Computed values

| compound | symmetry | functional | result |
|---|---|---|---|
| La4CoPd | C2/c, monoclinic | r2SCAN meta-GGA | electrons per atom (filled shells, Pd 4d) 9.2; band centre from the Fermi level (filled shells, Pd 4d) -3.41 eV |
| CsBiZnSe3 | P21/m, monoclinic | r²SCAN+rVV10 | electrons per atom (filled shells, Cs 5p) 6.0; band centre from the valence band top (filled shells, Cs 5p) -8.06 eV; electrons per atom (filled shells, Bi 6s) 2.0; band centre from the valence band top (filled shells, Bi 6s) -9.82 eV; electrons per atom (filled shells, Bi 6p) 2.3; electrons per atom (filled shells, Zn 3d) 10 |
| scheelite-type AgReO4 | - | r2SCAN meta-GGA | electrons per atom (filled shells, Ag 4d) 9.9; band centre from the valence band top (filled shells, Ag 4d) -0.79 eV; electrons per atom (filled shells, Re 5d) 3.9; band centre from the valence band top (filled shells, Re 5d) -5.46 eV; electrons per atom (filled shells, O 2p) 4.7; band centre from the valence band top (filled shells, O 2p) -3.38 eV |
| La8CoRuRh2 | P2/m, monoclinic | r2SCAN meta-GGA | electrons per atom (filled shells, Ru 4d) 7.4; band centre from the Fermi level (filled shells, Ru 4d) -2.14 eV; electrons per atom (filled shells, Rh 4d) 8.3; band centre from the Fermi level (filled shells, Rh 4d) -2.90 eV |
| Ba2PdGe6 | P-3m1, trigonal | r2SCAN meta-GGA | electrons per atom (filled shells, Ba 5p) 5.9; band centre from the Fermi level (filled shells, Ba 5p) -13.92 eV; electrons per atom (filled shells, Pd 4d) 9.3; band centre from the Fermi level (filled shells, Pd 4d) -3.57 eV; electrons per atom (filled shells, Ge 4s) 1.6; band centre from the Fermi level (filled shells, Ge 4s) -7.95 eV |
| NbRhGe | Pnma, orthorhombic | r2SCAN meta-GGA | electrons per atom (filled shells, Nb 4d) 4.2; band centre from the Fermi level (filled shells, Nb 4d) -2.52 eV; electrons per atom (filled shells, Rh 4d) 8.3; band centre from the Fermi level (filled shells, Rh 4d) -3.12 eV; electrons per atom (filled shells, Ge 4s) 1.3; band centre from the Fermi level (filled shells, Ge 4s) -9.89 eV |
| Li4Cr3V3W2O16 | P1 | r²SCAN+U | electrons per atom (filled shells, O 2p) 5.0; band centre from the valence band top (filled shells, O 2p) -4.64 eV |
| La2CoAu | R-3m, rhombohedral | r2SCAN meta-GGA | electrons per atom (filled shells, Au 5d) 9.6; band centre from the Fermi level (filled shells, Au 5d) -4.86 eV |
| Ba2Pd6ZnB | R-3m, rhombohedral | r2SCAN meta-GGA | electrons per atom (filled shells, B 2p) 2.4; band centre from the Fermi level (filled shells, B 2p) -4.38 eV |
| YMg4Cu | Pmma, orthorhombic | r2SCAN meta-GGA | electrons per atom (filled shells, Y 4d) 2.6; band centre from the Fermi level (filled shells, Y 4d) -1.26 eV; electrons per atom (filled shells, Cu 3d) 9.8; band centre from the Fermi level (filled shells, Cu 3d) -3.34 eV |
| Bi2CmO4At | P4/mmm | r2SCAN meta-GGA | electrons per atom (filled shells, Bi 6s) 1.7; band centre from the valence band top (filled shells, Bi 6s) -9.36 eV; electrons per atom (filled shells, Bi 6p) 1.5; band centre from the valence band top (filled shells, Bi 6p) -4.22 eV; electrons per atom (filled shells, Cm 6d) 1.1; band centre from the valence band top (filled shells, Cm 6d) -3.85 eV |
| NaUBr4 | C2/m, monoclinic | r²SCAN+rVV10 | electrons per atom (filled shells, U 6d) 1.7; electrons per atom (filled shells, U 5f) 3.3; band centre from the valence band top (filled shells, U 5f) -0.22 eV; electrons per atom (filled shells, Br 4p) 5.4; band centre from the valence band top (filled shells, Br 4p) -4.00 eV |
| orthorhombic LaP5O14 | - | r2SCAN meta-GGA | electrons per atom (filled shells, O 2p) 4.9; band centre from the valence band top (filled shells, O 2p) -2.93 eV |
| Ti2Co3Sn | P-3m1, trigonal | r2SCAN meta-GGA | electrons per atom (filled shells, Ti 3d) 3.0; band centre from the Fermi level (filled shells, Ti 3d) -2.35 eV; electrons per atom (filled shells, Co 3d) 7.9; band centre from the Fermi level (filled shells, Co 3d) -2.41 eV; electrons per atom (filled shells, Sn 5s) 1.4; band centre from the Fermi level (filled shells, Sn 5s) -8.99 eV |
| Mg5ScS6 | C2/m, monoclinic | r2SCAN meta-GGA | electrons per atom (filled shells, Sc 3d) 1.9; electrons per atom (filled shells, S 3p) 5.4; band centre from the Fermi level (filled shells, S 3p) -5.59 eV |
| Cu2MnAsO6 | P1, triclinic | r²SCAN+U | electrons per atom (filled shells, As 4p) 1.1; band centre from the valence band top (filled shells, As 4p) -6.31 eV; electrons per atom (filled shells, O 2p) 5.1; band centre from the valence band top (filled shells, O 2p) -3.55 eV |